Calculated properties

baddeleyite-type HfO₂, point defect La(Hf), total magnetic moment 1 μB for q = 0 and 0 μB for q = -1; r2SCAN (remark: the host also self-traps holes; such energies were too low in their lab check); Franck-Condon photoionization energy for hole release from charge 0 1.35 eV